Simulation summary

Calculations on MgRu$_2$Si (Cmcm, No. 63) with DFT-r2SCAN yield a resistivity times mean free path along worst axis of 37.8 ×10⁻¹⁶ Ω m².
With r²SCAN+rVV10, we obtain for Bi$_2$Cl$_7$K (P-1, No. 2) a mean Bader charge (K) of 0.89 e, a mean Bader charge (Bi) of 1.76 e and a mean Bader charge (Cl) of -0.63 e.
With DFT-r2SCAN, we obtain for EuLiO$_2$ (Pnma, No. 62) a mean Bader basin volume (Li) of 3.2 Å³, a mean Bader basin volume (Eu) of 15.5 Å³ and a mean Bader basin volume (O) of 16.9 Å³.
Calculations on Sr6Se5 (C2/m) with r²SCAN+rVV10 yield an electron mass (at 13° from [10−1]) of 0.54 m_e, an electron mass (at 13° from [101]) of 0.56 m_e and an electron mass (along b) of 0.59 m_e.
Calculations on Ag$_2$Al$_2$CaMg (P-3m1, No. 164) with DFT-r2SCAN yield a mean Bader basin volume (Ca) of 15.4 Å³, a mean Bader basin volume (Mg) of 6.2 Å³, a mean Bader basin volume (Ag) of 33.1 Å³ and a mean Bader basin volume (Al) of 18.9 Å³.
Calculations on HfNa$_2$Pa$_2$Se$_6$ (C2/m, No. 12) with r²SCAN+rVV10 yield a states at Fermi level with spin-orbit coupling of 0.63 per eV per atom.
Calculations on IrSe2 (Pnma) with DFT-HSE06 yield a calculated band gap with spin-orbit coupling of 0.00 eV. Experiment gives IrSe2 (orthorhombic, Pnma) an optical gap of 1.0 eV (polycrystal, p-type, approximate value).
With DFT-r2SCAN, we obtain for Au$_2$Co$_3$Ga$_8$ (Cmmm, No. 65) an electrons per atom (filled shells, Ga 4p) of 2.2 and a band centre from the Fermi level (filled shells, Ga 4p) of -4.16 eV.